{"compound": "CrV3Se8", "space_group": "R-3m", "method": "DFT-HSE06", "calculated band gap Eg [eV]": 0.00}
{"compound": "FePdSe4", "space_group": "C2/m", "method": "DFT-HSE06", "calculated band gap Eg [eV]": 0.00}
{"compound": "Ag2TeO4 (silver tellurate)", "space_group": "C2/m", "method": "DFT-HSE06", "calculated band gap Eg [eV]": 0.69}
{"compound": "AgIn4SbSe8", "space_group": "R3m", "method": "DFT-HSE06", "calculated band gap Eg [eV]": 0.00}
{"compound": "TiP4O12", "space_group": "C2/c", "method": "DFT-HSE06", "calculated band gap Eg [eV]": 4.18}
{"compound": "ErBi2O4Cl", "space_group": "P4/mmm", "method": "DFT-HSE06", "remark": "4f levels left out", "calculated band gap Eg [eV]": 2.45}
{"compound": "CuIn2SeS3", "space_group": "P1", "method": "DFT-HSE06", "calculated band gap Eg [eV]": 0.17}
{"compound": "Ba2AgSb3", "space_group": "Fmmm", "method": "DFT-HSE06", "calculated band gap Eg [eV]": 0.00}
{"compound": "Rb2MnCrS4", "space_group": "Fddd", "method": "DFT-HSE06", "calculated band gap Eg [eV]": 1.90}
{"compound": "EuInCl3", "space_group": "Cmcm", "method": "DFT-HSE06", "calculated band gap Eg [eV]": 2.32}
{"compound": "Th2H2Se3", "space_group": "Immm", "method": "DFT-HSE06", "calculated band gap Eg [eV]": 1.53}
{"compound": "Rb2U2O7 (rubidium diuranate)", "space_group": "P21/c", "method": "DFT-HSE06", "calculated band gap Eg [eV]": 3.64}
{"compound": "Li4CaEuGe2", "space_group": "Pmm2", "method": "DFT-r2SCAN", "calculated band gap Eg [eV]": 0.00}
{"compound": "Cd4Te3Se", "space_group": "Pmm2", "method": "GW (G0W0 from r²SCAN)", "calculated band gap Eg [eV]": 1.60}
{"compound": "C26H22Br2N2O4", "space_group": "P-1", "method": "DFT-HSE06", "calculated band gap Eg [eV]": 4.44}
{"compound": "La4RhGe", "space_group": "P21/m", "method": "DFT-r2SCAN", "calculated band gap Eg [eV]": 0.00}
{"compound": "WFe2Ni9", "space_group": "P4/mmm", "method": "DFT-r2SCAN", "calculated band gap Eg [eV]": 0.00}
{"compound": "Ca6V2N6H", "space_group": "R-3", "method": "DFT-r2SCAN", "calculated band gap Eg [eV]": 0.10}
{"compound": "RbEu(SO4)2", "space_group": "C2/c", "method": "DFT-HSE06", "calculated band gap Eg [eV]": 2.88}
{"compound": "Sr2YbNbO6", "space_group": "P21/c", "method": "DFT-HSE06", "calculated band gap Eg [eV]": 4.87}
{"compound": "Sr2LaNpP4", "space_group": "P2/m", "method": "DFT-HSE06", "calculated band gap Eg [eV]": 0.00}
{"compound": "ErCrB4", "space_group": "Pbam", "method": "DFT-HSE06", "remark": "4f levels left out", "calculated band gap Eg [eV]": 0.00}
{"compound": "margarosanite (Ca2PbSi3O9)", "method": "DFT-r2SCAN", "calculated band gap Eg [eV]": 4.95}
{"compound": "AcAlWO6", "space_group": "P-31c", "method": "DFT-HSE06", "calculated band gap Eg [eV]": 4.49}
{"compound": "La4UN5", "space_group": "I4", "method": "DFT-HSE06", "calculated band gap Eg [eV]": 0.00}
{"compound": "LiPbVO5", "space_group": "C2/c", "method": "DFT-r2SCAN", "calculated band gap Eg [eV]": 1.98}
{"compound": "K2HoErTe4", "space_group": "P2/m", "method": "r²SCAN+rVV10", "remark": "4f levels left out", "calculated band gap Eg [eV]": 1.57}
{"compound": "C16H8F3I3N2", "space_group": "Pc", "method": "r²SCAN+rVV10", "calculated band gap Eg [eV]": 2.78}
{"compound": "Ca2PdAuN", "space_group": "P4/mmm", "method": "DFT-HSE06", "calculated band gap Eg [eV]": 0.00}
{"compound": "Li2CuPuCl8", "space_group": "P-1", "method": "r²SCAN+U+rVV10", "calculated band gap Eg [eV]": 1.18}
{"compound": "Rb2NaFeOF5", "space_group": "I4mm", "method": "DFT-HSE06", "calculated band gap Eg [eV]": 3.58}
{"compound": "La2Pt3Ga6", "space_group": "P-62m", "method": "DFT-r2SCAN", "calculated band gap Eg [eV]": 0.00}